First-principles data

- TiSi3C4 in P3m1: DFT-PBEsol enthalpy of formation -0.17 eV per atom
- AgAuIn2 in P-3m1: OFR2 enthalpy of formation -0.16 eV per atom
- YAuZnAl2 in I4mm: PET-MAD-S 1.6 (machine-learned potential) enthalpy of formation -0.63 eV per atom
- TiCoMo in Imma, orthorhombic: PET-OMat-S (machine-learned potential) enthalpy of formation -0.10 eV per atom
- Cu$_{2}$TeCl$_{6}$ in R-3, rhombohedral: BEEF-vdW enthalpy of formation -0.64 eV per atom
- Ti$_{2}$P in P-62m, hexagonal: DFT-PBEsol enthalpy of formation -1.17 eV per atom
- SrPH in R3m, rhombohedral: DFT-r2SCAN enthalpy of formation -0.90 eV per atom
- ordered TiS$_{1.5}$Te$_{0.5}$ in Pmn2$_{1}$, orthorhombic: OFR2 (remark: doubtful: it includes the strain energy of another functional's geometry) enthalpy of formation -1.29 eV per atom
- Sr$_{2}$LuWO$_{6}$ in C2/m, monoclinic: r2SCAN+D3(BJ) enthalpy of formation -3.15 eV per atom
- sodium alanate in Cmcm, orthorhombic: r2SCAN+D3(BJ)-ATM enthalpy of formation -0.20 eV per atom [experiment: NaAlH4 (I41/a): formation enthalpy = -0.1995 eV/atom (298 K)]
- V$_{3}$N in P6$_{3}$22, hexagonal: PET-OMat-S (machine-learned potential) enthalpy of formation -0.70 eV per atom
- Sc$_{2}$TiMnAu$_{8}$ in I4/mmm, tetragonal: r2SCAN+rVV10 enthalpy of formation -0.64 eV per atom
- La$_{3}$Au in P4/mmm, tetragonal: DFT-PBEsol enthalpy of formation -0.37 eV per atom
- Ti$_{6}$Hf$_{2}$NbIn$_{3}$ in Cmmm, orthorhombic: MACE-MPA-0 (machine-learned potential) enthalpy of formation -0.11 eV per atom
- AgInSiSe$_{4}$ in I-4, tetragonal: DFT-PBEsol enthalpy of formation -0.41 eV per atom
- PdAlO$_{2}$ in R-3m, rhombohedral: DFT-HSE06 enthalpy of formation -2.14 eV per atom
- ScPdIn in Cmcm, orthorhombic: DFT-r2SCAN enthalpy of formation -0.77 eV per atom
- GdTi2Mn3 in P4/mmm: MACE-MPA-0 (machine-learned potential) (remark: not the ground state) enthalpy of formation -0.03 eV per atom
- Sb3AlN3P in P3m1: MACE-MPA-0 (machine-learned potential) enthalpy of formation 0.10 eV per atom
- CoAl2 in Fm-3m: DFT-PBEsol enthalpy of formation -0.28 eV per atom
- ordered MgLaAuSi$_{1.5}$Ge$_{0.5}$ in C2, monoclinic: r2SCAN+SOC enthalpy of formation -0.69 eV per atom
- germanium monoxide in Pca2$_{1}$, orthorhombic: BEEF-vdW enthalpy of formation -1.26 eV per atom [experiment: GeO (phase not stated): formation enthalpy = -262 kJ/mol (298 K)]
- Cu$_{2}$CdSnSe$_{2}$S$_{2}$ in Fmm2, orthorhombic: DFT-r2SCAN enthalpy of formation -0.49 eV per atom
- Hf$_{3}$NbAl$_{2}$C$_{2}$ in P3m1, trigonal: DFT-HSE06 enthalpy of formation -0.76 eV per atom
- Ag2HgZrTe4 in I-42m: DFT-PBEsol enthalpy of formation -0.23 eV per atom
- ordered Al$_{0.25}$Sc$_{0.25}$In$_{0.5}$N in P2/m, monoclinic: mBEEF enthalpy of formation -0.64 eV per atom
- CaNi$_{2}$Ga in P6$_{3}$/mmc, hexagonal: r2SCAN+rVV10 enthalpy of formation -0.36 eV per atom
- ordered PbGe$_{3.5}$Si$_{1.5}$ in P3m1, trigonal: DFT-HSE06 enthalpy of formation 0.20 eV per atom
- K$_{2}$OsO$_{2}$Br$_{4}$ in I4/mmm, tetragonal: MS0 enthalpy of formation -1.19 eV per atom
- HfTi$_{5}$C$_{3}$ in P31m, trigonal: DFT-PBEsol enthalpy of formation -0.66 eV per atom
- Ba$_{2}$SrZn in P4mm, tetragonal: DFT-HSE06 enthalpy of formation -0.06 eV per atom
- Mg$_{2}$Lu$_{3}$In in P-3m1, trigonal: r2SCAN+D3(BJ)-ATM enthalpy of formation -0.25 eV per atom